Computed values

compound, case, method, effective coordination of C atoms, average bond length of C [Å], effective coordination of O atoms, average bond length of O [Å]
zinc blende Al0.67Sc0.33N with C on 4.17% of the anion sites and O on 4.17% of the anion sites, "stress-free, one quasi-random Al32Sc16C2N44O2 cell", r²SCAN+rVV10, 4.0, 1.957, 3.9, 2.030